When the Ta-substituted (112)[11̄0] STGB (Mo site) of C11b MoSi₂ (1.22 at/nm² of solute) is calculated with r²SCAN, the shortest Ta-Si distance is 2.60 Å, the Bader charge of the Ta solute is 1.02 e and the expansion normal to the boundary, relative to the clean one is 0.02 Å.